crystal; space group; system; functional; remark; result
Ta2WC3(001); I4/mmm; 6.6 Å thick; HSE06; doubtful; E_vac − EF 3.52 eV
Fe9O10; P-1; -; LDA; not the ground state; "N(E) within ~0.4 eV of EF 0.783 states/eV per atom; electron spin polarization in an energy window around EF -47.32 %; largest local spin magnetic moment μ_spin 3.656 μB"
InAl2P2Sb(010); Imm2; 12.4 Å thick; PET-OMat-S (machine-learned potential); -; surface energy per unit area 0.57 J m-2
Sc4TiN4(100); I4/m; 13.9 Å thick; HISS; -; N(E) within ~0.2 eV of EF 0.254 states/eV per atom